Calculated properties

1. stibnite antimony sulfide (Pnma), W replacing Sb, Wyckoff position 4c, coordinated by 5 S at an average distance of 2.70 Å: r2SCAN+rVV10 with HSE06 band edges (remark: spin-orbit coupling matters here, and is left out; less sure for a partly filled d or f shell) (2+/3+) CTL above the VBM 0.75 eV, (2+/3+) CTL below the CBM 1.08 eV
2. amorphous In-Ga-Zn oxide (In:Ga:Zn = 1:1:4), Zn atom (bonded to 4 O; 3.16 Å from the defect) at interstitial H (charge +1; as a hydroxyl; nearest metals Zn at 2.4 Å, Zn at 2.4 Å, Zn at 2.5 Å, Zn at 2.7 Å and In at 2.7 Å): HSE06 on r2SCAN geometries (remark: such values missed their lab check; a learned potential made the glass) ⁶⁷Zn quadrupole coupling constant (C_Q) -26.5 MHz
3. CH3CH2CH on Al/Cu-terminated θ-CuAl2(101): optB88-vdW//rev-vdW-DF2 (remark: the same calculation in rev-vdW-DF2 missed its lab check) formation energy relative to CH4(g) and H2(g) 2.24 eV
4. reactant complex of the gas-phase abstraction MoH2(EtCp)2 + OH → MoH(EtCp)2 + H2O, doublet spin state: ωB97M-V//ωB97X-D3(BJ) (remark: not checked against measurements) enthalpy change from the free reactants at 298 K -137.0 kJ mol⁻¹